According to PBEsol+D3, trigonal SbS in No. 164 (+1% (0001) biaxial strain) (remark: doubtful: it relaxed to a cell whose proportions differ from the given one's by over 8%) has an average volume per atom of 24.1 Å3/atom. At the HSE level, ScGe2 in Cmcm shows an average volume per atom of 18.3 Å3/atom.